Simulation summary

1. Al3GaO6 (R3), at 8 gigapascals: DFT-PBEsol (remark: without LO-TO splitting) highest zone-center phonon 754 cm-1